LaAu (Cmcm, no. 63) by DFT-PBEsol → net moment 0.00 μB/atom
CaNd₂N₂Se (P6₃/mmc, no. 194) by DFT-r2SCAN (remark: 4f moments left out) → net moment 0.00 μB/atom
CsSnCl₃ (R3c, no. 161) by r²SCAN+rVV10 → net moment 0.00 μB/atom
Gd₃Ni (Pnma, no. 62) by DFT-r2SCAN → net moment 5.92 μB/atom
α-BaZn₂As₂ (Pnma, no. 62) by DFT-r2SCAN → net moment 0.00 μB/atom
Li₂PbZn₃Cl₁₂ (P2₁/c, no. 14) by rev-vdW-DF2 → net moment 0.00 μB/atom
LiYGa₄ (P6̄m2, no. 187) by DFT-PBE → net moment 0.00 μB/atom
NdNiIn (P6̄2m, no. 189) by DFT-r2SCAN (remark: 4f moments left out) → net moment 0.00 μB/atom; vs lab value: saturation moment per atom = 0.533 μB (Fe2P type, printed per rare-earth atom)
KNbS2 (P63/mmc) by r²SCAN+rVV10 → net moment 0.00 μB/atom
EuRhIn₂ (Cmcm, no. 63) by DFT-r2SCAN → net moment 1.74 μB/atom
BeAl₂S₄ (Fd3̄m, no. 227) by r²SCAN+rVV10 → net moment 0.00 μB/atom
La2Rh2Ga (P4/mbm) by DFT-r2SCAN → net moment 0.00 μB/atom
Co₂NiAl₃ (Cmcm, no. 63) by DFT-r2SCAN (remark: the magnetic order is undecided) → net moment 0.26 μB/atom
La₂O₂(SO₄) (C2/c, no. 15) by DFT-r2SCAN → net moment 0.00 μB/atom
La₄Cu₄O₄Se₃S (P4mm, no. 99) by DFT-r2SCAN → net moment 0.00 μB/atom
BaHF (Pnma) by vdW-DF-cx → net moment 0.00 μB/atom
ordered Ga₀.₃₇₅Al₀.₆₂₅ (Im3̄m, no. 229) by r²SCAN+rVV10 → net moment 0.00 μB/atom
schreibersite-type FeNi₂P by DFT-r2SCAN (remark: the magnetic order is undecided) → net moment 0.70 μB/atom
LuOI (P4/nmm) by HSE06+D3 → net moment 0.00 μB/atom
Na3VS4 (P-421c) by DFT-r2SCAN → net moment 0.00 μB/atom
SrAl₂S₄ (P2₁/c, no. 14) by DFT-r2SCAN → net moment 0.00 μB/atom
Lu2S3 (Pnma) by DFT-r2SCAN → net moment 0.00 μB/atom
OsRhPt₇Au (Pm, no. 6) by DFT-r2SCAN → net moment 0.30 μB/atom
orthorhombic CrB by DFT-PBE → net moment 0.00 μB/atom
LiTm₂AsS₂ (P6₃/mmc, no. 194) by DFT-HSE06 (remark: 4f moments left out) → net moment 0.00 μB/atom
NbCoAs (Pnma, no. 62) by DFT-r2SCAN → net moment 0.27 μB/atom
Sr2YTaO6 (P21/c) by DFT-r2SCAN → net moment 0.00 μB/atom
LiSi₂N₃ (Cmc2₁, no. 36) by DFT-r2SCAN → net moment 0.00 μB/atom
Mg₂Zr (I4/mmm, no. 139) by DFT-r2SCAN (remark: the magnetic order is undecided) → net moment 0.00 μB/atom
SrAlGeH (R3̄m, no. 166) by r²SCAN+rVV10 → net moment 0.00 μB/atom
CaMgSi (P-62m) by DFT-r2SCAN → net moment 0.00 μB/atom
LaLu3Ir4 (P4/mmm) by DFT-r2SCAN → net moment 0.00 μB/atom